Compound & Case & Method & Remark & Solute segregation energy, referenced to a substitutional site in bulk CuAl2 (negative values favour segregation) [eV] \\
\hline
θ-CuAl2 with W substituted on Al sites at the (101)[010] symmetric tilt grain boundary & substituting for Al 1.4 Å from the boundary plane, one solute atom per 0.92 nm² & DFT (r2SCAN) & not checked against measurements; a lower structure of the clean boundary exists & -0.19 \\